{"formula": "mercury zinc selenide HgZn2Se3", "sg": "Cc, No. 9", "case": "Bi-for-Hg substitution (Bi_{Hg}), 1 in every 6 substituted", "xc": "HSE", "remark": "doubtful", "energy of substitution [eV]": 1.95}